First-principles data

## Co4Al2Si3Ge (Cm), at 15 GPa
optPBE-vdW results
density of states within about 0.2 eV of the Fermi energy: 0.283 states/eV per atom